{"formula": "free-standing (101) slab of tetragonal (P42/nmc) ZrO2 with 6 cation layers", "case": "3.6 × 3.6 × 5.2 Å cell setting, bare surfaces, 2 Zr replaced by Al in the 2nd cation layer and 1 O removed from the slab per 45 Å² cell", "xc": "r2SCAN+rVV10", "remark": "not checked against measurements", "average ECN of Al": 5.15, "mean aluminum bond length ⟨d⟩ [Å]": 1.878, "average Bader effective charge of Al [e]": 2.51, "closest Al···Al contact distance [Å]": 3.00, "min. V_O–Al spacing [Å]": 2.53, "average change in bond vectors far from the dopants [Å]": 0.04}